Calculated properties

crystal  symmetry  method  computed band-gap energy [eV]
MgIn2GeN4  #121  hybrid DFT (HSE06)  1.95